Simulation summary

crystal & symmetry & functional & energy of mixing from Sn3Si5 and Ge3Si5 in the Cm structure [meV/atom] \\
\hline
triclinic ordered Sn$_{0.25}$Ge$_{0.125}$Si$_{0.625}$ & P1 & AM05 & 21.73 \\